amorphous silicon hafnium lanthanum oxide (Si0.38Hf0.36La0.26O1.87) by r2SCAN+rVV10 (remark: a learned potential made the glass) → minimum thermal conductivity at room temperature (Cahill-Pohl model) 0.84 W/(m·K), κ_min (Cahill-Pohl, high-T limit) 0.92 W/(m·K), longitudinal sound velocity 4.67 km/s, shear wave speed 2.45 km/s
amorphous indium tungsten aluminum oxide (In0.73W0.17Al0.1O1.755) by r2SCAN+rVV10 (remark: a learned potential made the glass) → minimum thermal conductivity at room temperature (Cahill-Pohl model) 0.84 W/(m·K), κ_min (Cahill-Pohl, high-T limit) 0.92 W/(m·K), longitudinal sound velocity 4.56 km/s, shear wave speed 2.34 km/s
amorphous tantalum silicon oxide (Ta0.67Si0.33O2.335) by r2SCAN+rVV10 (remark: a learned potential made the glass) → minimum thermal conductivity at room temperature (Cahill-Pohl model) 0.76 W/(m·K), κ_min (Cahill-Pohl, high-T limit) 0.82 W/(m·K), longitudinal sound velocity 4.04 km/s, shear wave speed 2.34 km/s
a-Ge2Te3 by r2SCAN+rVV10 (remark: a learned potential made the glass; its conductivities tend to be high) → minimum thermal conductivity at room temperature (Cahill-Pohl model) 0.28 W/(m·K), κ_min (Cahill-Pohl, high-T limit) 0.28 W/(m·K), longitudinal sound velocity 2.41 km/s, shear wave speed 1.33 km/s